{"compound": "Sr₃Ca₃SnSi₂", "space_group": "P-62c", "method": "r²SCAN", "enthalpy of mixing ΔH_mix from the P-62m end members SrCaSn and SrCaSi [meV/atom]": 9.857}